1. adsorbate-free α-Al$_{2}$O$_{3}$(0001), reaction AlCl3(NH3)2* + 3 H* (on O) → Al vacancy holding 3 H + AlCl3(NH3)2(g) at a top Al atom (originally bonded to 3 O), 1.37 nm² slab cell: rev-vdW-DF2//r2SCAN+rVV10 (remark: not checked against measurements; a state may be metastable) etch product desorption energy 3.02 eV
2. a-AlF$_{3}$, reaction Al(CH3)2* + F* → Al vacancy + AlF(CH3)2(g) at a top Al atom (originally bonded to 5 F), 1.39 nm² slab cell: ωB97M-V//r2SCAN+rVV10 (remark: not checked against measurements; a state may be metastable; one site of one small amorphous model) etch product desorption energy 3.04 eV